According to r2SCAN0, sulfur replacing oxygen in NiPtO₃ (space group R-3) (1 in 24) (remark: not the ground state) has a computed maximum gap around the Fermi energy of 3.785 eV, a computed gap between the highest occupied and lowest unoccupied levels of 3.785 eV, a total magnetization of the cell of 16 μB and a maximum local spin moment of 1.776 μB.